First-principles data

3R-TaS$_2$; LDA; density of states N(E) averaged over approximately E$_F$ ± 0.2 eV: 0.732 states/eV per atom; mean Fermi velocity ⟨v$_F$⟩: 2.893 10⁵ m/s; energy relative to the 2H phase: 6.17 meV per atom
tetragonal CsLiCoF$_4$ in P4/mmm, #123; r²SCAN (remark: not the ground state); density of states N(E) averaged over approximately E$_F$ ± 0.2 eV: 0.642 states/eV per atom; spin polarization near E$_F$: -100 %; largest atomic spin magnetic moment: 2.580 Bohr magnetons
TiNbAlC in P-6m2, +3% uniaxial strain along [0001], other dimensions held; RPBE; density of states N(E) averaged over approximately E$_F$ ± 0.2 eV: 0.350 states/eV per atom
SnPb2SiGe4 in Amm2; GGA-PBE (remark: doubtful: the average over energy may be far from the value at the Fermi level itself, and can even change the other way); density of states N(E) averaged over approximately E$_F$ ± 0.2 eV: 0.122 states/eV per atom
HfN in P63/mmc, +0.8% uniaxial strain along [0001]; GGA-PBE; density of states N(E) averaged over approximately E$_F$ ± 0.2 eV: 0.275 states/eV per atom; strain energy: 1.096 meV per atom; uniaxial tensile stress (negative in compression): 4.102 GPa
L12-ordered CuPt$_3$; GGA-PBEsol; density of states N(E) averaged over approximately E$_F$ ± 0.2 eV: 0.812 states/eV per atom; polycrystalline shear modulus in the Voigt-Reuss-Hill approximation: 83.08 GPa; VRH-averaged elastic modulus E: 224.9 GPa; second-order elastic constant C$_{11}$: 328.9 GPa; second-order elastic constant C$_{12}$: 218.6 GPa; second-order elastic constant C$_{44}$: 109.3 GPa
beta-Zr; r²SCAN; density of states N(E) averaged over approximately E$_F$ ± 0.2 eV: 1.606 states/eV per atom
MnPSe$_3$, ultrathin sheet; GGA-PBEsol; density of states N(E) averaged over approximately E$_F$ ± 0.2 eV: 0.596 states/eV per atom; spin polarization near E$_F$: -61.97 %; largest atomic spin magnetic moment: 1.803 Bohr magnetons
monoclinic WZr$_3$Si$_2$Ge$_2$ in Pm, #6, in the WTi$_3$Si$_2$Ge$_2$ lattice; vdW-DF-cx; density of states N(E) averaged over approximately E$_F$ ± 0.2 eV: 0.568 states/eV per atom
TiNi in P4/nmm; GGA-PBE; density of states N(E) averaged over approximately E$_F$ ± 0.2 eV: 1.222 states/eV per atom
cubic In$_4$P$_3$N in P-43m, #215, biaxial ε$_∥$ = -0.8%, (001) plane; GGA-PBE (remark: doubtful); density of states N(E) averaged over approximately E$_F$ ± 0.2 eV: 0.031 states/eV per atom
tetragonal PbBe$_2$Ge$_2$ in P4/nmm, #129, +4.5% axial strain along [100] at fixed cross-section; GGA-PBEsol (remark: doubtful: the k-mesh, or the interpolation on it, may be too coarse); density of states N(E) averaged over approximately E$_F$ ± 0.2 eV: 0.255 states/eV per atom
ScBN2 in C2/m, +2.4% biaxial strain in the (001) plane, other dimensions held; GGA-PBE; density of states N(E) averaged over approximately E$_F$ ± 0.2 eV: 0.099 states/eV per atom; mean in-plane normal stress in the tension-positive convention: 13.07 GPa
TaP in P-6m2; GGA-PBEsol; density of states N(E) averaged over approximately E$_F$ ± 0.2 eV: 0.148 states/eV per atom
L10 PtPd in P4/mmm, #123; vdW-DF-C09; density of states N(E) averaged over approximately E$_F$ ± 0.2 eV: 1.794 states/eV per atom
orthorhombic B$_4$N$_3$As in Pmm2, #25; r²SCAN; density of states N(E) averaged over approximately E$_F$ ± 0.2 eV: 0.032 states/eV per atom
VPtNi in Imm2; RPBE; density of states N(E) averaged over approximately E$_F$ ± 0.2 eV: 0.840 states/eV per atom; mean Fermi velocity ⟨v$_F$⟩: 3.464 10⁵ m/s
monoclinic ordered Ge$_{2.5}$Si$_{1.5}$C in Cm, #8; r2SCAN+SOC; density of states N(E) averaged over approximately E$_F$ ± 0.2 eV: 0.059 states/eV per atom
rhombohedral PdGeO$_2$ in R-3m, #166, biaxial ε$_∥$ = +1.2%, (0001) plane; r²SCAN; density of states N(E) averaged over approximately E$_F$ ± 0.2 eV: 0.574 states/eV per atom; mean Fermi velocity ⟨v$_F$⟩: 2.671 10⁵ m/s
orthorhombic BiNbN$_2$Cl$_2$ in Cmmm, #65; RPBE (remark: doubtful: the k-mesh, or the interpolation on it, may be too coarse); density of states N(E) averaged over approximately E$_F$ ± 0.2 eV: 0.213 states/eV per atom
VZrCN in P3m1; GGA-PBE; density of states N(E) averaged over approximately E$_F$ ± 0.2 eV: 0.695 states/eV per atom; mean Fermi velocity ⟨v$_F$⟩: 2.549 10⁵ m/s; spin polarization near E$_F$: -10.10 %; largest atomic spin magnetic moment: 0.328 Bohr magnetons
orthorhombic ordered TiIn$_{0.25}$Al$_{0.75}$ in Cmmm, #65; r²SCAN; density of states N(E) averaged over approximately E$_F$ ± 0.2 eV: 0.775 states/eV per atom
tetragonal Pb$_2$Cd in I4/mmm, #139; GGA-PBE (remark: doubtful); density of states N(E) averaged over approximately E$_F$ ± 0.2 eV: 0.376 states/eV per atom
cubic Fe$_3$Ni in Pm-3m, #221, in the Fe$_3$Pd lattice; r²SCAN; density of states N(E) averaged over approximately E$_F$ ± 0.2 eV: 1.059 states/eV per atom; mean Fermi velocity ⟨v$_F$⟩: 2.770 10⁵ m/s; spin polarization near E$_F$: -77.51 %; largest atomic spin magnetic moment: 3.016 Bohr magnetons
orthorhombic Sr$_4$In$_2$PN in Amm2, #38, uniaxial strain ε = +1% along [100]; GGA-PBE (remark: doubtful: the average over energy may be far from the value at the Fermi level itself, and can even change the other way); density of states N(E) averaged over approximately E$_F$ ± 0.2 eV: 0.507 states/eV per atom
NiAgCuIn in Pmmm, on the lattice of PtAgCuIn; LAK; density of states N(E) averaged over approximately E$_F$ ± 0.2 eV: 0.461 states/eV per atom; mean Fermi velocity ⟨v$_F$⟩: 6.414 10⁵ m/s; spin polarization near E$_F$: -6.23 %; largest atomic spin magnetic moment: 0.158 Bohr magnetons
hexagonal Pt$_4$GeV in P-6m2, #187, biaxial ε$_∥$ = +2.4%, (0001) plane; AM05; density of states N(E) averaged over approximately E$_F$ ± 0.2 eV: 0.921 states/eV per atom; spin polarization near E$_F$: 21.18 %; largest atomic spin magnetic moment: 0.852 Bohr magnetons; strain energy: 21.21 meV per atom; mean in-plane normal stress in the tension-positive convention: 9.450 GPa
monoclinic Ge$_5$Si$_2$C$_3$ in Cm, #8; LAK; density of states N(E) averaged over approximately E$_F$ ± 0.2 eV: 0.246 states/eV per atom
NiCu3 in C2/m; GGA-PBE; density of states N(E) averaged over approximately E$_F$ ± 0.2 eV: 0.518 states/eV per atom; mean Fermi velocity ⟨v$_F$⟩: 5.031 10⁵ m/s
cubic SrTl in Pm-3m, #221, biaxial ε$_∥$ = +2.4%, (001) plane; PW91; density of states N(E) averaged over approximately E$_F$ ± 0.2 eV: 0.603 states/eV per atom; mean Fermi velocity ⟨v$_F$⟩: 7.568 10⁵ m/s; mean in-plane normal stress in the tension-positive convention: 1.014 GPa
tetragonal K$_5$NBr$_2$ in P4/mmm, #123, at p = 1 GPa; GGA-PBE (remark: doubtful); density of states N(E) averaged over approximately E$_F$ ± 0.2 eV: 0.157 states/eV per atom
tetragonal RbLaIrO$_4$ in I4mm, #107, biaxial ε$_∥$ = -1%, (100) plane; GGA-PBE; density of states N(E) averaged over approximately E$_F$ ± 0.2 eV: 0.523 states/eV per atom; strain energy: 0.198 meV per atom; mean in-plane normal stress in the tension-positive convention: -1.351 GPa